DFT results

PBEsol predicts that the band of the rock of CH3 bonded to Si (mixed with the bend of NH bonded to two Si; the 3rd highest in wavenumber of 3 such; one mode per cell) at the reacting site after the step N-H* + SiMe3Cl → N-SiMe3* + HCl on NH2/NH-terminated β-Si3N4(0001) (6.0 NH2 nm⁻², 6.0 NH nm⁻²) (1.5 nm² supercell) (remark: not checked against measurements; the product may have lower forms; less sure, as it couples to atoms that were held; rough, from few k-points) has an infrared intensity per cell, sum of the two in-plane polarizations of 1.6 km/mol.